First-principles data

crystal & space group & system & method & result \\
\hline
Ti10FeSb5 & I422 & 121Sb Mössbauer spectrum & DFT (r2SCAN) & mean isomer shift δ with respect to InSb 2.34 mm/s \\
Rb2NaCaBr5 & Cmc21 & - & r2SCAN+rVV10 & electron effective mass along the a axis 0.33 m_e; conduction-band effective mass along b 0.45 m_e; effective mass of electrons along the crystallographic c axis 0.45 m_e \\